First-principles data

With HSE06, we obtain for a Si dangling bond (backed by three Si) near the interface of SiO2 on Si(001) under 1.5% biaxial tension (Si side of interface 2, d = 0.9 Å) (remark: one site in one model; this method failed its lab check) a trap energy ET − EV for the 0/-1 transition, referenced to the Si valence band of 0.88 eV, a (0/-1) charge transition level below the CBM of Si of 0.00 eV, a Fermi level above the amorphous SiO₂ VBM at which charge states 0 and -1 have equal formation energy of 5.16 eV and an energy from the 0/-1 transition level up to the amorphous SiO₂ CBM of 2.31 eV.